compound  theory  remark  result
aluminum-doped 4H-SiC with a doping concentration of 10^18.8 cm⁻³, grown at 1700 °C, an anion share of 0.9 and a hydrogen pressure of 10^−1 bar  HSE06 defect energies in mass action  hydrogen from H2 or its compound with the anion, whichever gives it the lower chemical potential  common logarithm of the number of holes per cubic centimeter 17.65; common logarithm of the compensating charge per cubic centimetre 14.05; log10 concentration at the solubility limit (at./cm³) 19.63; supersaturation of the dopant -0.604 eV
GaAs with 20% GaP, doped with 10^19.22 cm⁻³ Be, grown at 650 °C with anion share 0.57 and 10^−1 bar of hydrogen, annealed at 550 °C  VASP (PBEsol with hybrid band edges)  -  common logarithm of the number of holes per cubic centimeter 19.17; thermal ionisation energy of the acceptor 0.0240 eV; supersaturation of the dopant -0.116 eV